## Fr4Sb2S5 (space group Cm)
r2SCAN+rVV10 results
nearest-neighbour bond length d(Sb–S): 2.39 Å
nearest-neighbour bond length d(Fr–S): 3.43 Å

## Co3La2 (space group P-3m1)
r2SCAN+rVV10 results
interband part of Im ε(ω) at a photon energy of 3 eV: 15
interband part of Im ε(ω) at a photon energy of 5 eV: 5.4

## Pt6Rh2Nb (space group C2/m)
r²SCAN results
resistivity–mean free path product along the worst axis: 12.4 ×10⁻¹⁶ Ω m²
transport spin polarization: 0.0 %

## In4PdLa5 (space group P4/mmm)
r²SCAN results
resistivity–mean free path product along the worst axis: 36.5 ×10⁻¹⁶ Ω m²

## BaZnSe2O6 (space group P21/c)
HSE06 results
calculated energy band gap: 5.7 eV
measured: BaZnSe2O6 (phase not stated): optical gap = 3.8 eV (monoclinic)

## Ga3NiZr3 (space group C2/m)
r²SCAN results
atomic volume: 18 Å³ per atom

## TlLi3Cl6 (space group R3)
r²SCAN results
Bader partial charge averaged over Li sites: 0.92 e
Bader partial charge averaged over Tl sites: 1.41 e
Bader partial charge averaged over Cl sites: -0.69 e

## SrNi2Sn2 (space group C2/m)
r²SCAN results
real part of the dielectric function at 633 nm: -4.9
ε″(633 nm): 12